[r2SCAN+rVV10 with HSE06 band edges] cubic GeTe(111)/zircon-type CaCrO4(100) stack: barrier height for holes going from GeTe to CaCrO4 = 3.67 eV, barrier height for electrons going from CaCrO4 to GeTe = 0.392 eV
[HSE06 with r2SCAN's spin-orbit shift] WSi2N4/CdI2 heterobilayer: calculated band gap Eg of CdI2 = 3.12 eV, calculated band gap Eg of WSi2N4 = 2.73 eV